Calculated properties

Calculations on an aluminum-on-lanthanum substitution next to the oxygen vacancy in hexagonal La2O3 in #164 (charge -1, at a 4-fold site of O, C1 but nearly Cs symmetry, local vibrational mode: the highest of 2) with r2SCAN (remark: its lab check passed, but had no case like this) yield a Δω_harm (¹⁶O → ¹⁸O at an O site 1.84 Å from the defect Al) of -6.0 cm⁻¹.
Calculations on a manganese interstitial defect in Ta4N3 in #139 (NaCl-derived structure with ordered structural vacancies) with PBEsol on r2SCAN geometries (remark: not checked against measurements) yield an E_sol(Mn) vs. bulk Mn of 4.54 eV.
Calculations on the reaction Al(C2H5)3* → Al(C2H5)2* + C2H5* on Al-terminated γ-TiAl(110) precovered with 3.7 N(CH3)2 per nm² (surface cell area 1.37 nm²) with r2SCAN+rVV10//rev-vdW-DF2 (remark: the same calculation in rev-vdW-DF2 missed its lab check on clean surfaces' barriers; it may split as it lands; the barrier may be far too high, as the path may not begin at the reactant's lowest pose; the layer rearranges into a higher form than its reference, and a lower one may exist; getting through the layer probably has a higher barrier; the slab's lower magnetic state isn't used) yield an activation barrier relative to the adsorbed reactant of 0.71 eV.
With rev-vdW-DF2 on r2SCAN+rVV10 geometries, we obtain for the reaction Se-Se + H2 → Se-H + H-Se of one molecule with one Se-Se bond in glassy As2Se3 (at one 2.37 Å bond picked for a low product, with the attacked Se bonded to 1 Se and 1 As, and the leaving Se to 1 Se and 1 As at an angle of 97° to the bond) (remark: barely checked against measurements; a learned potential made the glass; other bonds change too; probably about 0.2 eV too low, to judge by coupled cluster on molecules) a reaction barrier measured from the free molecule and the empty glass of 1.57 eV and an activation energy Ea from the lowest-energy pre-reaction state at the bond of 1.34 eV.
Calculations on an O atom (neighbours Ga at 1.82 Å (which has 4 O), Zn at 1.92 Å (4 O), In at 2.06 Å (5 O)) in a-InGaZnO (In:Ga:Zn = 2:1:1) (defect-free quenched configuration #7, spectral broadening 1 eV, measured ZnO peak used as the energy calibration standard) with LAK with a full core hole on r2SCAN geometries (remark: such values missed their lab check; a learned potential made the glass) yield a rising-edge energy at 0.25 Mb in the O K-edge absorption spectrum of 532.23 eV, an O K-edge XAS centroid (528–548 eV) of 538.61 eV, an energy of the 1st of 4 peaks in the oxygen K-edge X-ray absorption spectrum of 534.4 eV, an O K-edge XAS peak position (peak 2 of 4) of 536.4 eV, a position of the 3rd of 4 oxygen K-edge X-ray absorption peaks of 539.5 eV and an O K-edge XAS peak position (4th of 4 peaks) of 544.2 eV.
With r2SCAN, we obtain for a Ga atom (bonded to 4 O; 4.00 Å from the defect) at an O vacancy holding one H (charge -1; as H on metal; the missing O was bonded to 3 Ga and 1 Zn; nearest metals Ga at 1.5 Å, Ga at 1.8 Å, Zn at 2.2 Å, Ga at 2.4 Å and Zn at 3.4 Å) in a-InGaZnO (In:Ga:Zn = 1:4:1) (remark: such values missed their lab check; a learned potential made the glass; it may ionize in a larger cell; metals trap two of the electrons, and in HSE06 such forms are almost never as stable as charge +1) a ⁷¹Ga QCC (C_Q) of 18.8 MHz and an EFG asymmetry parameter η of 0.60.
Calculations on interstitial chlorine diffusion in W2C in #162 (highest-energy transition state of (001) in-plane migration, Cl with 6 W and 5 C neighbors) with r2SCAN (remark: rough, from a coarse k-mesh) yield a defect relaxation volume of 15.5 Å3.
Calculations on a mercury-on-aluminum substitution in corundum (Al2O3) (charge +2, spin 1/2, about C1 symmetry, nucleus: O with 3 Al at 1.87 to 2.04 Å and 1 Hg at 2.18 Å, with the most spin) with PBEsol on HSE06 geometries yield a ¹⁷O isotropic hyperfine coupling constant of -27.2 MHz, a ¹⁷O dipolar hyperfine coupling T (A∥ = a_iso + 2T) of -45.0 MHz, a ¹⁷O NQCC of -4.28 MHz and a site spin magnetisation (Voronoi-cell integration) of 0.271 electrons.